Calculated properties

With PBEsol on HSE06 geometries, we obtain for the N–H complex (N(i)–H(i)) in 4H-silicon carbide (4H polytype, charge +1, spin 1/2, about Cs symmetry, nucleus: Si with 1 N at 1.75 Å and 3 C at 1.84 to 1.88 Å, 1.75 Å from the atom with the most spin) (remark: the isotropic part lacks core polarization) an A_iso(²⁹Si) of 11.0 MHz and a ²⁹Si anisotropic hyperfine parameter b (with A∥ = a + 2b) of 0.30 MHz.